DFT results

formula; symmetry; functional; remark; formation energy per atom [eV atom⁻¹]
CrMoPt6; P-6m2; vdW-DF-C09; -; -0.22
CoSnPb; P4/mbm; DFT-r2SCAN; -; 0.27
MgCd3ZnTe5; R3m; DFT-r2SCAN; -; -0.65
V3C; Pmmn, No. 59; DFT-r2SCAN; -; -0.40
RhIrP4; Pc, No. 7; DFT-HSE06; -; -0.89
Ni2La2Ca; Cmmm, No. 65; DFT-HSE06; doubtful: it includes the strain energy of another functional's geometry; -0.24
Rb2MnHgCl6; R-3; DFT-r2SCAN; not the ground state; -1.65
CoAgCs2I5Cl; Cm, No. 8; SevenNet-l3i5+D3(BJ) (machine-learned potential); -; -0.99
Sr2Zn3O5; Immm; DFT-HSE06; -; -1.94
SnCu4SiS6; Cm, No. 8; PET-OMat-S (machine-learned potential); -; -0.39
La4Te3S; R-3m, No. 166; PET-OMat-S (machine-learned potential); -; -1.73
HgBa2O2Br2; C2/m, No. 12; r²SCAN+D4; doubtful: it includes the strain energy of another functional's geometry; -2.29
NiCa2; Cmcm, No. 63; DFT-HSE06; doubtful: it includes the strain energy of another functional's geometry; -0.03
Ni2CoTi2Si4; P3m1, No. 156; SevenNet-0 (machine-learned potential); -; -0.63
VNbO5; Pmn2_1, No. 31; r²SCAN+D3(BJ); -; -2.64
Au2Pt; P-3m1, No. 164; DFT-HSE06; doubtful: it includes the strain energy of another functional's geometry; 0.00